First-principles data

Formula, Case, Theory, Remark, "d(Cl_ads–Mo_surf), shortest [Å]", Length of the longest Cl-Si bond within the adsorbed species [Å], d(Si–H) in the adsorbate [Å]
"SiHCl₃ adsorbed on the Mo-precovered (19.4 nm⁻²), Si-terminated (112) surface of tetragonal MoSi₂", slab cell with a surface area of 1.24 nm², rev-vdW-DF2, an adsorbed state may be short-lived; it may split as it lands, 2.54, 2.13, 1.49